First-principles data

## Ba₃In₄O₉ (#155)
GGA-PBEsol results
formation enthalpy: -2.0 eV per atom

## InCoF₆ (#148)
r²SCAN results
formation enthalpy: -2.4 eV per atom

## CaRu₂GeP (#107)
HSE06 results
formation enthalpy: -0.9 eV per atom

## Au3CoNi2O6 (C2/m)
GAM results
remark: not the ground state; doubtful: it includes the strain energy of another functional's geometry
formation enthalpy: -0.3 eV per atom

## TiNb₂Ta₂N₅ (#156)
LDA results
remark: doubtful: it includes the strain energy of another functional's geometry
formation enthalpy: -1.6 eV per atom

## ordered K₀.₇₅Na₀.₂₅Cl (#65)
optB88-vdW results
formation enthalpy: -2.4 eV per atom

## BaCdS2O8 (R-3)
LDA results
remark: doubtful: it includes the strain energy of another functional's geometry
formation enthalpy: -2.2 eV per atom

## ordered Sr₁.₇₅Ca₀.₂₅As (#160)
PET-MAD-S 1.6 (machine-learned potential) results
formation enthalpy: -1.1 eV per atom

## CaAlNbIr2 (I-4m2)
r²SCAN results
formation enthalpy: -0.7 eV per atom

## Mg₃Pt₂Cu (#65)
HSE06 results
formation enthalpy: -0.7 eV per atom

## YZr2N3 (P-3m1)
vdW-DF2 results
formation enthalpy: -1.8 eV per atom

## ZrMoP (P-62m)
MACE-MPA-0 (machine-learned potential) results
formation enthalpy: -1.0 eV per atom